[PBE+D3(BJ)] W3MoS8 in Imm2, #44, biaxial ε∥ = +1%, (010) plane: hole conductivity effective mass (directional harmonic mean) = 0.625 m_e, ΔE vs. the undeformed cell = 2.975 meV per atom, average in-plane stress (tensile positive) = 2.869 GPa
[DFT-PBEsol] YAl3In2N6 in P3m1, #156: hole conductivity effective mass (directional harmonic mean) = 0.634 m_e